Computed values

## Magnéli phase Ti₄O₇
MS2 results
Ti spin magnetic moment m_s: 0.34 Bohr magnetons

## TiOCl in Pmmn
revPBE+D3 results
Ti spin magnetic moment m_s: 0.00 Bohr magnetons